Q: What does HSE06 hybrid DFT give for Zn5S2SeTe2 (C2/m)?
A: The density of states within about 0.2 eV of the Fermi energy is 0.078 states/eV per atom.

Q: What does DFT-LDA give for SrCdSn₂O₆ (R3, #146)?
A: The CBM effective mass is 0.22 mₑ.